[r²SCAN+rVV10] K2P3 (Fddd): K_0 = 21 GPa
[r²SCAN+rVV10] Na2MnHf2Se6 (C2/m): size of the spin moment per manganese atom with spin-orbit interaction included = 4.41 Bohr magnetons
[r²SCAN] AgIrLa2C (P4/mmm): ρ × λ (worst axis) = 21.1 ×10⁻¹⁶ Ω m²
[r²SCAN] GaVTaC (P6_3mc): elastic shear modulus = 123 GPa, Young's modulus = 304 GPa, Poisson ratio (ν) = 0.24, volumetric mass density = 9.98 g cm⁻³, bulk modulus B = 196 GPa, universal anisotropy index (5G_V/G_R + K_V/K_R − 6) = 0.21
[r²SCAN+rVV10] ZrY2Cs2S6 (C2/m): m*_h,b = 0.60 m0, m_h* along a = 0.61 m0, hole effective mass perpendicular to the ab plane = 34 m0
[r²SCAN+U+rVV10 shifted to the HSE06 gap] Mn3Na2I2Cl6 (R-3m): n(E ⊥ c) at 589 nm = 1.86, c-axis refractive index at 589 nm = 1.90
[r²SCAN] PtPr (Cmcm): C_abs/V of a small sphere in water (400–700 nm) = 14 μm²/μm³, C_abs/V of a small sphere in water (700–1350 nm) = 9.7 μm²/μm³
[r²SCAN] InZnMg6Ba2 (R-3m): unscreened plasma frequency = 2.55 eV, Fermi velocity v_F (rms) = 3.99 ×10⁵ m/s, ρλ = 32.2 ×10⁻¹⁶ Ω m², minimum plasma frequency = 1.82 eV, maximum plasma frequency = 2.84 eV, ρλ product along the best axis = 26.3 ×10⁻¹⁶ Ω m²